Calculations on an ultrathin sheet of Hf₂Se₈TaZr (uniaxial ΔL/L0 = -0.5% along the in-plane direction orthogonal to a shortest lattice vector) with PBEsol yield an in-plane lateral strain of 0.098 %.
With MACE-MPA-0 (machine-learned potential), we obtain for orthorhombic FeH₂Ti (space group Pmma) a heat of formation of -0.31 eV per atom.
Calculations on InGaAl5As7 (space group Cm) (-1% uniaxial strain along [010]) with PBE yield an effective mass of electrons of 0.08 m0.
With r2SCAN, we obtain for rhombohedral AlIn₄N₂Sb₃ (space group R3m) a volume of 25.4 Å³/atom.
With MACE-MPA-0 (machine-learned potential), we obtain for hexagonal Bi₂Cr₃Fe₃ (space group P-6m2) a volume of 16.4 Å³/atom.
With PBE, we obtain for rhombohedral B₃In₄P₇ (space group R3m) a DOS near EF (about ±0.4 eV) of 0.065 states/eV per atom.
Calculations on orthorhombic FeHf₂O₅ (space group Cmcm) with PBE+U yield a heat of formation of -3.38 eV per atom.
With revPBE, we obtain for monoclinic N₂ScY (space group C2/m) a volume of 13.4 Å³/atom.
With PBE+rVV10L, we obtain for orthorhombic NbO₈Ti₂V (space group Immm) a DOS near EF (about ±0.4 eV) of 0.352 states/eV per atom, a spin polarization ratio near the Fermi energy of 75.47 % and a largest single-site spin moment (m_max) of 1.495 μB.
When ZnS (F-43m) is measured, the band gap is 3.84 eV (β, zincblende). Calculations on zinc-blende ZnS (space group F-43m) with PBEsol+U yield a theoretical minimum direct band gap of 2.240 eV.
With PBE, we obtain for Ba2FeNbO6 (space group P4/mmm) a heat of formation of -2.53 eV per atom.
With PET-OMat-S (machine-learned potential), we obtain for trigonal CdSeSn₂Te₂ (space group P3m1) a lowest zone-centre optic mode frequency (negative when imaginary) of 41.06 cm-1.
Calculations on tetragonal BaCaO₆Ti₂ (space group I-42m) with PBE0 yield a theoretical minimum direct band gap of 4.240 eV.
With r2SCAN+D3(BJ), we obtain for WMo3S6Te2 (space group Imm2) (+3% biaxial strain in the (010) plane) a strain energy per atom of 25.51 meV per atom and an average in-plane stress (tensile positive) of 6.641 GPa.
With LDA, we obtain for an ultrathin sheet of Ga₂SeTe₂ (in the unit cell of Sb₂SeTe₂) a work function of 5.56 eV.
With PBEsol, we obtain for tetragonal MgO₄V₂ (space group I4₁/amd) a DOS near EF (about ±0.4 eV) of 0.624 states/eV per atom.